Q: What does r2SCAN give for Ta5CrMn4 in P4/mmm, #123?
A: The magnetic moment is 0.08 μB/atom.

Task: estimate the r2SCAN result for La2Pt6Si in P-3m1, #164.
Answer: unscreened plasma energy of free electrons 3.63 eV, least unscreened plasma energy over polarisations 3.38 eV, lowest plasmon 12.33 eV, sunlight absorbed by an opaque piece 45 %, daylight through a 10 nm film 20 % and width of hyperbolic range 0.00 eV

Q: What does r2SCAN give for CaMn2P2 in I4/mmm, #139?
A: The volume is 18.3 Å³/atom.

Q: What does r2SCAN give for NbPt3 in P21/m, #11?
A: The nearest neighbours (Nb–Pt) is 2.73 Å and the nearest neighbours (Pt–Pt) is 2.77 Å.